Simulation summary

Within r²SCAN+rVV10, a wurtzite Al0.67Sc0.33N(0001) film sandwiched between two Mo(110) electrodes under short-circuit boundary conditions (8 cation planes thick, ordered alloy with zigzag chains of the rarer cation, at -1% biaxial strain, bcc Mo strained to fit the film, abrupt single-domain model, planes counted from the interface that the polarization points away from) (remark: not checked against measurements; the electrode is strained by up to 5.3%) is found to have a mean cation Bader charge in cation plane 7 of 2.22 e and a mean cation Bader charge in cation plane 8 of 2.00 e.